Simulation summary

Q: What does transition-state theory on r²SCAN+rVV10 give for the reaction SiH4(g) + Cl* → H* + SiH3Cl(g) (exchange with a surface group; the two bonds swap partners) at a surface Si atom on Cl-covered Si(001)-2×1, strained by −3.0% in its plane (2.22 nm² cell) (remark: not checked against measurements)?
A: The log10 of the rate of crossing the barrier in s⁻¹ (from the gas at 1 Torr, per free site, 400 °C) is -9.2, the log10 of the rate of crossing the barrier in s⁻¹ (from the gas at 1 Torr, per free site, 600 °C) is -6.4, the log10 of the rate of crossing the barrier in s⁻¹ (from the gas at 1 Torr, per free site, 800 °C) is -4.6 and the log10 of the rate of crossing the barrier in s⁻¹ (from the gas at 1 Torr, per free site, 1000 °C) is -3.3.

Task: estimate the transition-state theory on RPBE//r²SCAN+rVV10 result for the etch step HF(g) → F (on 2 Cu) + H (on 3 Cu) (HF breaking its H-F bond) on Cu(110) at zero adsorbate coverage (1.08 nm² cell) (remark: not checked against measurements).
Answer: log10 of the rate of crossing the barrier in s⁻¹ (from the gas at 1 Torr, per free site, 25 °C) -4.6, log10 of the rate of crossing the barrier in s⁻¹ (from the gas at 1 Torr, per free site, 250 °C) -1.2 and log10 of the rate of crossing the barrier in s⁻¹ (from the gas at 1 Torr, per free site, 600 °C) 0.8

Q: What does transition-state theory on HSE06-D3(BJ)//r²SCAN+rVV10 with a CCSD(T) cluster correction give for the etch step (*O)3SiCl + HCl(g) → (*O)2SiCl2 + *OH (HCl breaking the Si-O back bond) on α-cristobalite SiO2(101) slab terminated by 4.9 single Si–OH groups per nm² of surface (1.63 nm² cell) (remark: r2SCAN+rVV10 missed its lab check on barriers)?
A: The log10 of the rate of crossing the barrier in s⁻¹ (from the gas at 1 Torr, per free site, 25 °C) is -26.0, the log10 of the rate of crossing the barrier in s⁻¹ (from the gas at 1 Torr, per free site, 250 °C) is -14.0, the log10 of the rate of crossing the barrier in s⁻¹ (from the gas at 1 Torr, per free site, 600 °C) is -7.5, the log10 of the rate constant of crossing the barrier in s⁻¹ (from the adsorbed state, 25 °C) is -21.3, the log10 of the rate constant of crossing the barrier in s⁻¹ (from the adsorbed state, 250 °C) is -7.1 and the log10 of the rate constant of crossing the barrier in s⁻¹ (from the adsorbed state, 600 °C) is 0.4.

Task: estimate the transition-state theory on rev-vdW-DF2//r²SCAN+rVV10 result for the reaction CH3Cl(g) → CH3* + Cl* (dissociative adsorption; CH3 goes to the C atom and Cl to the Si atom) at an atom of a step's edge and a top atom bonded to it (bare Si and bare C) on otherwise H-covered 4H-SiC(000-1) with bilayer steps (2.62 nm² cell) (remark: r2SCAN+rVV10 missed its lab check on barriers).
Answer: log10 of the rate of crossing the barrier in s⁻¹ (from the gas at 1 Torr, per free site, 1100 °C) 2.6, log10 of the rate of crossing the barrier in s⁻¹ (from the gas at 1 Torr, per free site, 1350 °C) 2.9, log10 of the rate of crossing the barrier in s⁻¹ (from the gas at 1 Torr, per free site, 1600 °C) 3.1, log10 of the rate constant of crossing the barrier in s⁻¹ (from the adsorbed state, 1100 °C) 11.1, log10 of the rate constant of crossing the barrier in s⁻¹ (from the adsorbed state, 1350 °C) 11.6 and log10 of the rate constant of crossing the barrier in s⁻¹ (from the adsorbed state, 1600 °C) 11.9

Task: estimate the transition-state theory on RPBE//r²SCAN+rVV10 result for the reaction GeH4(g) → GeH3* + H* (dissociative adsorption; GeH3 goes to the Ge atom and H to the Si atom) at the two atoms of one dimer (bare Si and bare Ge) on clean Si0.75Ge0.25(001)-(2×1) with ain-plane = a_Si (ε = −1.0%) (2.36 nm² cell) (remark: r2SCAN+rVV10 missed its lab check on barriers; one random arrangement of the alloy; other bonds change too).
Answer: log10 of the rate of crossing the barrier in s⁻¹ (from the gas at 1 Torr, per free site, 400 °C) -0.3, log10 of the rate of crossing the barrier in s⁻¹ (from the gas at 1 Torr, per free site, 600 °C) 0.6, log10 of the rate of crossing the barrier in s⁻¹ (from the gas at 1 Torr, per free site, 800 °C) 1.2 and log10 of the rate of crossing the barrier in s⁻¹ (from the gas at 1 Torr, per free site, 1000 °C) 1.6

Q: What does transition-state theory on r²SCAN+rVV10 give for the etch step (*GeCl)(*Si)2SiCl + HCl(g) → (*Si)2SiCl2 + *GeHCl (HCl breaking the Si-Ge dimer bond) on (2×1)-reconstructed Si0.5Ge0.5(100) surface with each dimer atom terminated by one chlorine atom (at the Si that starts bonded to Cl at 2.05, Si at 2.34, Si at 2.36 and Ge at 2.47 Å, whose 2.47 Å bond breaks, 1.22 nm² cell) (remark: this method missed its lab check on barriers; one random arrangement of the alloy)?
A: The log10 of the rate of crossing the barrier in s⁻¹ (from the gas at 1 Torr, per free site, 25 °C) is -22.1, the log10 of the rate of crossing the barrier in s⁻¹ (from the gas at 1 Torr, per free site, 250 °C) is -11.3, the log10 of the rate of crossing the barrier in s⁻¹ (from the gas at 1 Torr, per free site, 600 °C) is -5.5, the log10 of the rate constant of crossing the barrier in s⁻¹ (from the adsorbed state, 25 °C) is -15.5 and the log10 of the rate constant of crossing the barrier in s⁻¹ (from the adsorbed state, 250 °C) is -3.8.

Q: What does transition-state theory on RPBE//r²SCAN+rVV10 give for the reaction BCl3(g) + H* → BCl2* + HCl(g) (exchange with a surface group; the two bonds swap partners) at a surface Ge atom on Ge(110)-H surface (1.36 nm² cell) (remark: not checked against measurements)?
A: The log10 of the rate of crossing the barrier in s⁻¹ (from the gas at 1 Torr, per free site, 300 °C) is -16.4, the log10 of the rate of crossing the barrier in s⁻¹ (from the gas at 1 Torr, per free site, 400 °C) is -13.6 and the log10 of the rate of crossing the barrier in s⁻¹ (from the gas at 1 Torr, per free site, 500 °C) is -11.5.

Task: estimate the transition-state theory on RPBE//r²SCAN+rVV10 result for the ligand transfer F* + AlCl(CH3)2 → Cl* + AlF(CH3)2, which hands Cl to a top Al atom (originally bonded to 3 O and 3 F; already with 2 Cl in place of as many F) on fluorinated α-Al2O3(0001) with 15.3 F/nm² (1.37 nm² cell) (remark: r2SCAN+rVV10 missed its lab check on barriers; a lower path may exist; a surface atom is also pulled from its site; the products lie above the transition state).
Answer: log10 of the rate of crossing the barrier in s⁻¹ (from the gas at 1 Torr, per free site, 150 °C) -25.4, log10 of the rate of crossing the barrier in s⁻¹ (from the gas at 1 Torr, per free site, 250 °C) -20.5 and log10 of the rate of crossing the barrier in s⁻¹ (from the gas at 1 Torr, per free site, 350 °C) -17.2

Q: What does transition-state theory on HSE06-D3(BJ)//r²SCAN+rVV10 with a CCSD(T) cluster correction give for the etch step (*N)2(*NH)SiF + HF(g) → (*N)2SiF2···*NH2 (HF adding across the Si-N back bond (to *NH); biaxially strained by -2%) on β-Si3N4(0001) with a mixed termination of 6.0 NH2 nm⁻² and 6.0 NH nm⁻² (1.44 nm² cell) (remark: r2SCAN+rVV10 missed its lab check on barriers; a lower path may exist)?
A: The log10 of the rate of crossing the barrier in s⁻¹ (from the gas at 1 Torr, per free site, 25 °C) is -15.2, the log10 of the rate of crossing the barrier in s⁻¹ (from the gas at 1 Torr, per free site, 250 °C) is -7.7, the log10 of the rate of crossing the barrier in s⁻¹ (from the gas at 1 Torr, per free site, 600 °C) is -3.7, the log10 of the rate constant of crossing the barrier in s⁻¹ (from the adsorbed state, 25 °C) is -12.2, the log10 of the rate constant of crossing the barrier in s⁻¹ (from the adsorbed state, 250 °C) is -1.9 and the log10 of the rate constant of crossing the barrier in s⁻¹ (from the adsorbed state, 600 °C) is 3.4.

Task: estimate the transition-state theory on rev-vdW-DF2//r²SCAN+rVV10 result for the etch step CF3I(g) → CF3 (on 2 Mg and 1 O) + I (on 2 Mg) (CF3I breaking its C-I bond) on adsorbate-free MgO(100) (1.41 nm² cell) (remark: not checked against measurements; a lower path may exist).
Answer: log10 of the rate of crossing the barrier in s⁻¹ (from the gas at 1 Torr, per free site, 25 °C) -27.8, log10 of the rate of crossing the barrier in s⁻¹ (from the gas at 1 Torr, per free site, 250 °C) -15.3, log10 of the rate of crossing the barrier in s⁻¹ (from the gas at 1 Torr, per free site, 600 °C) -8.4, log10 of the rate constant of crossing the barrier in s⁻¹ (from the adsorbed state, 25 °C) -21.1, log10 of the rate constant of crossing the barrier in s⁻¹ (from the adsorbed state, 250 °C) -6.6 and log10 of the rate constant of crossing the barrier in s⁻¹ (from the adsorbed state, 600 °C) 1.1

Task: estimate the transition-state theory on RPBE//r²SCAN+rVV10 result for the etch step CCl4(g) → CCl3 (on 1 Ga and 1 O) + Cl (on 2 Zn) (CCl4 breaking its C-Cl bond) on clean surface of amorphous InGaZnO4 (1.16 nm² cell) (remark: not checked against measurements; one patch of a glass that a learned potential made; the saddle may be that of another motion).
Answer: log10 of the rate of crossing the barrier in s⁻¹ (from the gas at 1 Torr, per free site, 600 °C) -0.7

Task: estimate the transition-state theory on RPBE//r²SCAN+rVV10 result for the reaction SiH4(g) → SiH3* + H* (dissociative adsorption; SiH3 goes to the Al adatom and H to the N rest atom) at an adatom and the nearest rest atom (bare Al and bare N) on AlN(000-1)-(2×2)-Al_ad, clean surface (1.00 nm² cell) (remark: r2SCAN+rVV10 missed its lab check on barriers; a lower path may exist).
Answer: log10 of the rate of crossing the barrier in s⁻¹ (from the gas at 1 Torr, per free site, 1100 °C) 3.3, log10 of the rate of crossing the barrier in s⁻¹ (from the gas at 1 Torr, per free site, 1350 °C) 3.4 and log10 of the rate of crossing the barrier in s⁻¹ (from the gas at 1 Torr, per free site, 1600 °C) 3.5

Task: estimate the transition-state theory on RPBE//r²SCAN+rVV10 result for the etch step NF3(g) → 3 F (each on 1 Ga) + N (on 1 N), which frees N2 (NF3 breaking its N-F bond) on adsorbate-free GaN(10-10) (0.99 nm² cell) (remark: not checked against measurements).
Answer: log10 of the rate of crossing the barrier in s⁻¹ (from the gas at 1 Torr, per free site, 25 °C) -3.3, log10 of the rate of crossing the barrier in s⁻¹ (from the gas at 1 Torr, per free site, 250 °C) -0.8 and log10 of the rate of crossing the barrier in s⁻¹ (from the gas at 1 Torr, per free site, 600 °C) 0.7

Task: estimate the transition-state theory on rev-vdW-DF2//r²SCAN+rVV10 result for the reaction AsH3(g) → AsH2* + H* (dissociative adsorption; AsH2 goes to the Ga atom and H to the As atom) at the two atoms of one dimer (bare Ga and bare As) on clean (001) surface of GaAs in the c(4×4)α reconstruction (the dimer is the middle one of its block, 1.28 nm² cell) (remark: r2SCAN+rVV10 missed its lab check on barriers).
Answer: log10 of the rate of crossing the barrier in s⁻¹ (from the gas at 1 Torr, per free site, 400 °C) -2.4, log10 of the rate of crossing the barrier in s⁻¹ (from the gas at 1 Torr, per free site, 550 °C) -1.4, log10 of the rate of crossing the barrier in s⁻¹ (from the gas at 1 Torr, per free site, 700 °C) -0.7, log10 of the rate constant of crossing the barrier in s⁻¹ (from the adsorbed state, 400 °C) 4.7, log10 of the rate constant of crossing the barrier in s⁻¹ (from the adsorbed state, 550 °C) 6.1 and log10 of the rate constant of crossing the barrier in s⁻¹ (from the adsorbed state, 700 °C) 7.2

Task: estimate the transition-state theory on r²SCAN+rVV10 result for the ligand transfer F* + BCl3 → Cl* + BFCl2, which hands Cl to a top Sn atom (originally bonded to 6 F) on SnF4 surface with (001) orientation (1.65 nm² cell) (remark: this method missed its lab check on barriers).
Answer: log10 of the rate of crossing the barrier in s⁻¹ (from the gas at 1 Torr, per free site, 150 °C) -2.3, log10 of the rate of crossing the barrier in s⁻¹ (from the gas at 1 Torr, per free site, 250 °C) -1.7, log10 of the rate of crossing the barrier in s⁻¹ (from the gas at 1 Torr, per free site, 350 °C) -1.3, log10 of the rate constant of crossing the barrier in s⁻¹ (from the adsorbed state, 150 °C) 5.6, log10 of the rate constant of crossing the barrier in s⁻¹ (from the adsorbed state, 250 °C) 6.7 and log10 of the rate constant of crossing the barrier in s⁻¹ (from the adsorbed state, 350 °C) 7.4

Q: What does transition-state theory on rev-vdW-DF2//r²SCAN+rVV10 give for the reaction O-H* + SiH3(NSi2H6) → O-SiH3* + disilazane (first ligand exchange) on hydroxylated monoclinic HfO2(-111) with 2.3 terminal and 2.3 bridging OH/nm² (1.31 nm² cell) (remark: r2SCAN+rVV10 missed its lab check on barriers; other bonds change too; the products lie above the transition state)?
A: The log10 of the rate of crossing the barrier in s⁻¹ (from the gas at 1 Torr, per free site, 200 °C) is 3.8, the log10 of the rate of crossing the barrier in s⁻¹ (from the gas at 1 Torr, per free site, 300 °C) is 3.0 and the log10 of the rate of crossing the barrier in s⁻¹ (from the gas at 1 Torr, per free site, 400 °C) is 2.4.

Q: What does transition-state theory on HSE06-D3(BJ)//r²SCAN+rVV10 give for the reaction SiHCl3(g) → SiHCl2* + Cl* (dissociative adsorption) at the two atoms of one dimer (bare Si and bare Si) on Si(001)-(2×1) with spectator H adatoms and a single As atom in the closest equivalent top-layer site without a direct bond to the reaction site (no H on As, 2.36 nm² cell) (remark: r2SCAN+rVV10 missed its lab check on barriers)?
A: The log10 of the rate of crossing the barrier in s⁻¹ (from the gas at 1 Torr, per free site, 400 °C) is 3.5, the log10 of the rate of crossing the barrier in s⁻¹ (from the gas at 1 Torr, per free site, 600 °C) is 3.1, the log10 of the rate of crossing the barrier in s⁻¹ (from the gas at 1 Torr, per free site, 800 °C) is 2.8, the log10 of the rate of crossing the barrier in s⁻¹ (from the gas at 1 Torr, per free site, 1000 °C) is 2.7, the log10 of the rate constant of crossing the barrier in s⁻¹ (from the adsorbed state, 400 °C) is 10.8 and the log10 of the rate constant of crossing the barrier in s⁻¹ (from the adsorbed state, 600 °C) is 11.0.

Q: What does transition-state theory on HSE06-D3(BJ)//r²SCAN+rVV10 give for the reaction PH3(g) → PH2* + H* (dissociative adsorption; PH2 goes to the Ga atom and H to the Ge atom) at the two atoms of one dimer (bare Ge and bare Ga) on adsorbate-free Ge(001)-(2×1) (2.56 nm² cell) (remark: r2SCAN+rVV10 missed its lab check on barriers)?
A: The log10 of the rate of crossing the barrier in s⁻¹ (from the gas at 1 Torr, per free site, 300 °C) is 0.8, the log10 of the rate of crossing the barrier in s⁻¹ (from the gas at 1 Torr, per free site, 400 °C) is 1.0 and the log10 of the rate of crossing the barrier in s⁻¹ (from the gas at 1 Torr, per free site, 500 °C) is 1.3.